Simulation summary

InGaZnO4 quenched into the amorphous state at 270 K ps⁻¹, O atom (bonded to 2 Ga and 1 Zn; 3.53 Å from the defect) at an O vacancy (charge 0; the missing O was bonded to 2 In and 2 Zn; nearest metals In at 1.4 Å, Zn at 2.0 Å, Zn at 2.0 Å, Zn at 3.3 Å and Ga at 3.3 Å) by LAK on r2SCAN geometries (remark: such values missed their lab check; a learned potential made the glass; the structure isn't a minimum in HSE06; includes a lasting rearrangement of the glass) => quadrupole coupling C_Q of ¹⁷O 5.09 MHz
clean Ru(0001), surface Ru atom (bonded to 9 Ru, and to Br of the adsorbate; level with the adsorbate-free surface's top heavy atom) beside intact adsorbed HBr, coverage 0.99 × 10¹⁴ cm⁻² by r2SCAN on r2SCAN+rVV10 geometries (remark: at best metastable, as a reacted form is lower) => Bader charge of Ru (ground state) 0.00 e, Bader charge of Ru (with the core hole, counting its charge) -0.27 e
hydroxylated α-cristobalite SiO2(101) (single silanols, 4.9 OH/nm²), N atom (in a molecule with no bond to the surface; bonded to 2 C and Si; accepting an H bond from O) of intact adsorbed SiMe3(NEt2), coverage 0.61 × 10¹⁴ cm⁻² by PBEsol ΔSCF on r2SCAN+rVV10 geometries (remark: not checked against measurements) => core-level N 1s binding-energy shift (relative to N bonded to 2 C and Si in gaseous SiMe3(NEt2)) 0.56 eV